DFT results

According to r2SCAN, cubic IrBe2Al in Fm-3m has a formation energy of -0.43 eV per atom.
According to PBEsol, hexagonal Ca2La3Si3 in P6_3/mcm has a formation energy of -0.57 eV per atom.